TiNb3B4 in Pmm2, C substituting for B (site 4 of 4), 1 in 16 by r2SCAN+SOC -> density of states within about 0.4 eV of the Fermi level 0.238 states/eV per atom